Computed values

Task: estimate the GGA-PBEsol result for Cu$_2$CN$_2$ in I4/mmm, No. 139 (-1.5% biaxial strain in the (100) plane).
Answer: energy relative to the unstrained cell 3.196 meV/atom and mean in-plane stress, positive in tension -2.716 GPa

Task: estimate the GFN1-xTB (tight binding) result for InGa2N3 in Cm (+2% biaxial strain in the (100) plane, other dimensions held).
Answer: energy relative to the unstrained cell 7.501 meV/atom and mean in-plane stress, positive in tension 4.020 GPa